Simulation summary

Mn2EuAs2 in P-3m1, No. 164
functional: DFT-r2SCAN
distance between the nearest manganese and arsenic atoms: 2.52 Å
distance between the nearest europium and arsenic atoms: 3.09 Å

GaIrRhY2 in Imm2, No. 44
functional: DFT-r2SCAN
abs(C_Q) for Ga: 52.1 MHz
highest NQR transition frequency for Ga: 27.5 MHz